## Be3Zn3P4 (Pmm2)
AFQMC on cohesion (with the RPA's size correction) results
E_coh (AFQMC): 3.13 eV/atom
relative correlation contribution to the cohesive energy: 45 %